am-Al$_{2}$O$_{3}$ with 7.2 F per nm² of surface, reaction Al(NMe2)* + 2 F* → Al vacancy + AlF2(NMe2)(g) at a top Al atom (originally bonded to 2 O and 2 F), cell area 1.11 nm² by RPBE//r2SCAN+rVV10 (remark: not checked against measurements; one patch of a glass that a learned potential made; the surface is metastable, as it has a lower form) -> ΔE$_{des}$ of the etch product 1.38 eV
five-coordinate site of α-AlF$_{3}$(01$\bar{1}$2), reaction AlCl3* → Al vacancy + AlCl3(g) at a top Al atom (originally bonded to 5 F), cell area 1.92 nm² by rev-vdW-DF2//r2SCAN+rVV10 (remark: not checked against measurements; a state may be metastable) -> ΔE$_{des}$ of the etch product 2.58 eV